Simulation summary

We ran DFT (r2SCAN) on one sulfur atom introduced into the amorphous Ta₂N structure (mean over cells) (remark: not checked against measurements; an unconverged hop may be higher; a learned potential made the glass) and found that its zero-point correction to the activation energy of permeation (from triplet S2 gas) is 0.03 eV.
When gaseous AsMe2(NEtMe) (name: (ethylmethylamino)dimethylarsine) is calculated with binary-encounter-Bethe (BEB) theory on G0W0 levels//ωB97X-D3(BJ) (remark: not checked against measurements), the total electron-impact ionization cross section at 70 eV is 22.4 Å², the total electron-impact ionization cross section at 100 eV is 21.5 Å², the total electron-impact ionization cross section at 200 eV is 16.7 Å², the total electron-impact ionization cross section at 500 eV is 9.61 Å² and the total electron-impact ionization cross section at 1000 eV is 5.78 Å².
We ran HSE06 on r2SCAN geometries on a Ga atom (bonded to 5 O; to 6 O without the defect; 3.50 Å from the defect) at interstitial H (charge -1; as a hydroxyl; nearest metals Zn at 2.2 Å, Zn at 2.5 Å, Ga at 2.7 Å, Ga at 2.8 Å and Ga at 3.0 Å) in amorphous Ga-Zn-O with Ga:Zn = 1:1 (remark: such values missed their lab check; a learned potential made the glass; metals trap two of the electrons) and found that its quadrupole coupling C_Q of ⁷¹Ga is 15.3 MHz.
We ran DFT (r2SCAN) on cation-codoped polar orthorhombic Hf₀.₅Zr₀.₅O₂ containing Ba (3.12% of cation sites) and Ta (6.25% of cation sites) (stress-free, one quasi-random Zr15Hf14Ta2BaO64 cell) (remark: not checked against measurements) and found that its mean optical permittivity is 4.92.
When CH₃CH* → CH₂CH* + H* on Ir(100) is calculated with RPBE//rev-vdW-DF2, the activation barrier from the adsorbed reactant is 0.69 eV.
We ran ωB97M-V//ωB97X-D3(BJ) on an intermediate complex in the gas-phase protolytic reaction between MoO(NH₂)₃Cl and NH₃ forming MoO(NH₂)₄ and HCl (singlet, whose only reacting bonds are the old H-N and the new Mo-N, off the path) (remark: not checked against measurements) and found that its enthalpy at 298 K relative to the separated reactants is 23.7 kJ/mol.
When the F-F pair (F_O–F_O) in HfSiO₄ (space group I4₁/amd) (charge +1, spin 1/2, about C2 symmetry, nucleus: O with 1 Si at 1.63 Å and 2 Hf at 2.13 to 2.31 Å, 3.22 Å from the atom with the most spin, mean of 2 alike) is calculated with DD-PBE0 on HSE06 geometries (remark: this charge is never the stable one), the isotropic ¹⁷O hyperfine coupling a is -5.34 MHz, the axial ¹⁷O hyperfine coupling b (A∥ = a + 2b) is -1.28 MHz and the net spin on the atom (in its Voronoi cell) is 0.014 electrons.
We ran hybrid DFT (HSE06) on the Al-F pair (Al_Si–F_O) in ZrSiO₄ (space group I4₁/amd) (charge -1, spin 1/2, about Cs symmetry, nucleus: Si with 4 O at 1.61 to 1.63 Å, 3.67 Å from the atom with the most spin, mean of 2 alike) (remark: the isotropic part lacks core polarization) and found that its isotropic ²⁹Si hyperfine coupling a is -0.14 MHz and its axial ²⁹Si hyperfine coupling b (A∥ = a + 2b) is -0.60 MHz.
We ran DFT (PBEsol) on wurtzite AlN co-doped with In (8.33% of cation sites) and Y (8.33% of cation sites) (stress-free, one quasi-random Al40In4Y4N48 cell, uniform polarization reversal through the layered hexagonal structure) (remark: the same calculation in r2SCAN+rVV10 missed its lab check; real films switch at far lower fields) and found that its intrinsic coercive field from the path's steepest slope (forward) is 27.2 MV/cm and its intrinsic coercive field from the path's steepest slope (backward) is 26.4 MV/cm.
We ran r2SCAN+rVV10 on the reaction O-H* + O-SiHMe2* → (O)2SiMe2* + H2 (later ligand exchange; following O-H* + SiH2Me2 → O-SiHMe2* + H2; the grafted Si is bonded to one O of the surface) on a-SiO₂ surface, OH coverage 4.1 nm⁻² (1.45 nm² cell) (remark: one patch of a glass that a learned potential made) and found that its length of the new Si-O bond in the product is 1.68 Å and its length of the new H-O bond in the product is 0.97 Å.
We ran optB88-vdW on rev-vdW-DF2 geometries on an ordered monolayer of the phosphonic acid C10H6F17O3P (R-PO(OH)2 → RPO3* + H2, R = 1H,1H,2H,2H-perfluorodecyl) on clean Co(0001) (2.72 molecules per nm², 1 per cell) (remark: not checked against measurements) and found that its reaction energy per molecule (from the uncoated surface and the gas, negative if favourable) is -2.45 eV.
When Ti(OiPr)4 adsorbed on bare In0.5Ga0.5As(110) (coverage 0.51 per nm², intact) is calculated with HSE06-D3//r2SCAN+rVV10 (remark: the same calculation in r2SCAN+rVV10 missed its lab check; the alloy is an ordered stand-in), the adsorption energy (negative if bound) is -2.02 eV.
We ran hybrid DFT (HSE06) on the Be-S pair (Be_Si–S_C) in 4H-SiC (space group P6₃mc) (4H polytype, charge +1, spin 1/2, on the hexagonal site of Si and the quasi-cubic site of C, about C1 symmetry, nucleus: Be with 2 C at 1.77 Å and 1 S at 2.09 Å, part of the defect, 2.08 Å from the atom with the most spin) and found that its isotropic ⁹Be hyperfine coupling a is 2.71 MHz, its axial ⁹Be hyperfine coupling b (A∥ = a + 2b) is -1.99 MHz, its quadrupole coupling eQVzz/h of ⁹Be is -1.68 MHz, its field-gradient asymmetry η is 0.47, its net spin on the atom (in its Voronoi cell) is 0.067 electrons and its net s spin on the atom (in its PAW sphere) is -0.001 electrons.
When an In atom (bonded to 6 O at 2.09 to 2.25 Å) (the lower in coupling of 2 such) in amorphous In-Ga-O with In:Ga = 3:1 (defect-free, quenched sample 6) is calculated with LAK on r2SCAN geometries (remark: such values missed their lab check, which had only other elements; a learned potential made the glass), the quadrupole coupling C_Q of ¹¹⁵In is -109 MHz.
We ran DFT (PBEsol) on the band of the O-H stretch of OH bonded to Al (one mode per cell) at the reacting site after the step O-H* + HfCl4 → O-HfCl3* + HCl on hydroxylated α-Al₂O₃(11̄02) slab bearing 4.1 terminal and 4.1 bridged OH per square nanometer of surface (1.2 nm² cell) (remark: such values missed their lab check in r2SCAN+rVV10; the product may have lower forms) and found that its harmonic wavenumber is 3744 cm-1.
We ran optB86b-vdW on r2SCAN geometries on La replacing Si (La_Si) in CoSi₂ (space group Fm3̄m) (remark: not checked against measurements) and found that its solution energy (against bulk La and bulk Si) is 2.93 eV.
We ran RPBE//r2SCAN+rVV10 on the etch step CH3F(g) → CH3 (on 1 P) + F (on 1 In) (CH3F breaking its C-F bond) on adsorbate-free InP(110) (1.47 nm² cell) (remark: not checked against measurements) and found that its activation barrier (from the adsorbed state) is 0.84 eV, its transition-state energy (relative to the separated reactants) is 0.84 eV and its reverse barrier is 1.90 eV.
When cyclo[CH₂CH₂CH₂CH₂CH₂] adsorbed on an Al/Cu-terminated θ-CuAl₂(101) slab is calculated with RPBE//rev-vdW-DF2 (remark: the same calculation in rev-vdW-DF2 missed its lab check), the adsorption energy (negative if bound) is 0.19 eV and the formation energy (against CH4(g) and H2(g)) is 4.30 eV.
We ran DFT (PBEsol) on tungsten atoms randomly occupying nickel lattice sites in NiSi (space group Pnma) (12.0 per 100 lattice sites, or 24% of the Ni sites) (remark: a cell changed shape, which a film might not allow) and found that its density is 7.65 g/cm³ and its volume change from the perfect crystal with as many sites (uncertain by 0.5 points or more) is 7.1 %.
When the S-Ni pair (S_Si–Niᵢ) in diamond cubic Si (charge +1, spin 1/2, about C1 symmetry, nucleus: Si with 4 Si at 2.34 to 2.36 Å, 7.01 Å from the atom with the most spin) is calculated with DD-PBE0 on HSE06 geometries (remark: the isotropic part lacks core polarization), the isotropic ²⁹Si hyperfine coupling a is -14.9 MHz and the axial ²⁹Si hyperfine coupling b (A∥ = a + 2b) is -0.71 MHz.
When the reaction TiBr4* → TiBr3* + Br* on Al-terminated Al3Ti(110) precovered with 3.6 CH3CH(CH2)CH3 per nm² (1.4 nm² cell) is calculated with optB88-vdW//rev-vdW-DF2 (remark: the same calculation in rev-vdW-DF2 missed its lab check on clean surfaces' barriers; the program warned about an electronic state; an adsorbed state may be short-lived; the layer rearranges into a higher form than its reference, and a lower one may exist), the activation barrier from the adsorbed reactant is 1.28 eV.
When interstitial K (Kᵢ) in trigonal YOF is calculated with DFT (r2SCAN) (remark: this charge state isn't settled), the distance from the K atom to its nearest neighbour, F (charge -2) is 2.35 Å and the distance from the K atom to its nearest neighbour, F (charge -3) is 2.35 Å.
When InGaZnO4 (R3m) with Re on 11.1% of the Zn sites (1.4×10²¹ cm⁻³) (crystal with Ga and Zn in separate layers, periodic array of neutral dopants, at the undoped r2SCAN lattice, site symmetry 1, no spin-orbit coupling) is calculated with TASK on r2SCAN geometries (remark: not checked against measurements), the calculated band gap of the undoped host is 2.671 eV.
When the gas-phase protolysis Co(EtCp)2 + CH3OH → Co(CH3O)(EtCp) + EtCpH (EtCpH: 1-ethylcyclopentadiene) is calculated with transition-state theory with Eckart tunneling on PBE0-D3(BJ)//ωB97X-D3(BJ) (remark: the same calculation in ωB97M-V missed its lab check on rates; needs a change of spin, so may be far slower; another path, which needs no crossing of spins, may set the rate), the log10 of the rate constant in cm³ molecule⁻¹ s⁻¹ (100 °C, quartet path, high-pressure limit) is -21.5, the log10 of the rate constant in cm³ molecule⁻¹ s⁻¹ (200 °C, quartet path, high-pressure limit) is -19.9, the log10 of the rate constant in cm³ molecule⁻¹ s⁻¹ (300 °C, quartet path, high-pressure limit) is -18.9 and the log10 of the rate constant in cm³ molecule⁻¹ s⁻¹ (400 °C, quartet path, high-pressure limit) is -18.1.